DFT results

SrCaBiTaO6 in R3 by r2SCAN -> volume 14.6 Å³ per atom
Gd3La in P63/mmc, No. 194 by r2SCAN+rVV10 -> K0 34 GPa
MoNbPt6 in P4/mmm, No. 123 by r2SCAN+rVV10 -> formation energy per atom -0.50 eV/atom
Ba3O12Sc2Te2(100) in Pn-3m, No. 224 by r2SCAN -> surface formation energy 1.37 J m-2